First-principles data

Task: estimate the HSE06-D3(BJ)//r2SCAN+rVV10 result for the reaction Hf(hfac)2* + F* + Hhfac(g) → Hf(hfac)3* + HF(g) at a top Hf atom (originally bonded to 5 F and 1 O) on amorphous HfO2 with 6.7 F per nm² (1.19 nm² cell) (remark: not checked against measurements; a state may be metastable; crowded by its periodic images; one patch of a glass that a learned potential made; the surface is metastable, as it has a lower form).
Answer: reaction energy of the ligand's uptake 0.05 eV

Task: estimate the r2SCAN+rVV10 result for the reaction Ga* + F* + Al(CH3)3(g) → Ga(CH3)* + AlF(CH3)2(g) at the added Ga atom (originally bonded to 6 F) on GaF3(01-12) slab with one more GaF3 unit (simulation cell with a 2.01 nm² cross-section parallel to the surface) (remark: not checked against measurements).
Answer: reaction energy of the ligand's uptake -1.61 eV

Task: estimate the HSE06-D3(BJ)//r2SCAN+rVV10 result for the reaction Co(Me2amd)* + Cl* + H(Me2amd)(g) → Co(Me2amd)2* + HCl(g) (Me2amd = N,N'-dimethylacetamidinate) at the added Co atom (originally bonded to 4 Cl) on CoCl2(10-14) slab with one more CoCl2 unit (simulation cell with a 1.49 nm² cross-section parallel to the surface) (remark: not checked against measurements; another spin state is close in energy).
Answer: reaction energy of the ligand's uptake 0.33 eV

Q: What does HSE06-D3(BJ)//r2SCAN+rVV10 give for the reaction Al* + Hhfac(g) → Al(hfac)* + H* (on O) at a top Al atom (originally bonded to 3 O) on bare α-Al2O3(0001) (1.37 nm² cell) (remark: not checked against measurements)?
A: The reaction energy of the ligand's uptake is -3.02 eV.

Q: What does HSE06-D3(BJ)//r2SCAN+rVV10 give for the reaction Al* + F* + H(Me2amd)(g) → Al(Me2amd)* + HF(g) (Me2amd = N,N'-dimethylacetamidinate) at a top Al atom (originally bonded to 5 F) on α-AlF3(01-12) (CN = 5 site) (simulation cell with a 1.92 nm² cross-section parallel to the surface) (remark: not checked against measurements)?
A: The reaction energy of the ligand's uptake is -0.95 eV.

Task: estimate the RPBE//r2SCAN+rVV10 result for the reaction Ti* + Hhfac(g) → Ti(hfac)* + H* (on O) at a top Ti atom (originally bonded to 5 O) on bare TiO2 anatase (101) (simulation cell with a 1.55 nm² cross-section parallel to the surface) (remark: not checked against measurements).
Answer: reaction energy of the ligand's uptake 0.14 eV

Q: What does RPBE//r2SCAN+rVV10 give for the reaction Sn* + NH3(g) → Sn(NH3)* at a top Sn atom (originally bonded to 6 F) on (001) facet of SnF4 (simulation cell with a 1.65 nm² cross-section parallel to the surface) (remark: not checked against measurements)?
A: The reaction energy of the ligand's uptake is -1.31 eV.

Q: What does RPBE//r2SCAN+rVV10 give for the reaction Mg* + PMe3(g) → Mg(PMe3)* at a top Mg atom (originally bonded to 5 F) on (110) facet of MgF2 (simulation cell with a 1.58 nm² cross-section parallel to the surface) (remark: not checked against measurements)?
A: The reaction energy of the ligand's uptake is -0.44 eV.

Task: estimate the ωB97M-V//r2SCAN+rVV10 result for the reaction ZnCl2* + DME(g) → ZnCl2(DME)* (DME = 1,2-dimethoxyethane) at a top Zn atom (originally bonded to 3 O) on wurtzite-type ZnO(10-10), clean surface (simulation cell with a 1.34 nm² cross-section parallel to the surface) (remark: not checked against measurements; a state may be metastable).
Answer: reaction energy of the ligand's uptake -1.43 eV

Task: estimate the ωB97M-V//r2SCAN+rVV10 result for the reaction Ga(Me2amd)* + F* + H(Me2amd)(g) → Ga(Me2amd)2* + HF(g) (Me2amd = N,N'-dimethylacetamidinate) at a top Ga atom (originally bonded to 3 F and 2 O) on fluorinated β-Ga2O3(010), with 11.6 F per nm² (1.37 nm² cell) (remark: not checked against measurements; a state may be metastable; the surface is metastable, as it has a lower form).
Answer: reaction energy of the ligand's uptake 0.24 eV

Task: estimate the ωB97M-V//r2SCAN+rVV10 result for the reaction Sn* + F* + Al(CH3)3(g) → Sn(CH3)* + AlF(CH3)2(g) at a top Sn atom (originally bonded to 5 O and 1 F) on fluorinated rutile SnO2(110) (9.3 F/nm²) (simulation cell with a 1.29 nm² cross-section parallel to the surface) (remark: not checked against measurements; a state may be metastable; sensitive to the slab's thickness).
Answer: reaction energy of the ligand's uptake -1.68 eV

Q: What does r2SCAN+rVV10 give for the reaction Zr* + F* + NH3(g) → Zr(NH2)* + HF(g) at a top Zr atom (originally bonded to 6 F) on β-ZrF4(100) (1.54 nm² cell) (remark: not checked against measurements)?
A: The reaction energy of the ligand's uptake is 0.89 eV.

Q: What does rev-vdW-DF2//r2SCAN+rVV10 give for the reaction Zn(C2H5)* + F* + Zn(C2H5)2(g) → Zn(C2H5)2* + ZnF(C2H5)(g) at a top Zn atom (originally bonded to 5 F) on (110) facet of ZnF2 (simulation cell with a 1.65 nm² cross-section parallel to the surface) (remark: not checked against measurements; a state may be metastable)?
A: The reaction energy of the ligand's uptake is 1.29 eV.

Q: What does r2SCAN+rVV10 give for the reaction Al* + F* + SiI4(g) → AlI* + SiFI3(g) at a top Al atom (originally bonded to 4 F and 2 O) on amorphous AlOF (in a rebuilt form of the surface, 1.39 nm² cell) (remark: not checked against measurements; one site of one small amorphous model)?
A: The reaction energy of the ligand's uptake is -0.25 eV.

Task: estimate the ωB97M-V//r2SCAN+rVV10 result for the reaction Hf* + F* + HNMe2(g) → Hf(NMe2)* + HF(g) at a top Hf atom (originally bonded to 6 F) on HfF4 (amorphous) (simulation cell with a 1.39 nm² cross-section parallel to the surface) (remark: not checked against measurements; one site of one small amorphous model).
Answer: reaction energy of the ligand's uptake 0.77 eV

Task: estimate the HSE06-D3(BJ)//r2SCAN+rVV10 result for the reaction In* + F* + Sn(acac)2(g) → In(acac)* + SnF(acac)(g) at a top In atom (originally bonded to 6 F) on (01-12) facet of InF3 (simulation cell with a 1.17 nm² cross-section parallel to the surface) (remark: not checked against measurements).
Answer: reaction energy of the ligand's uptake -0.64 eV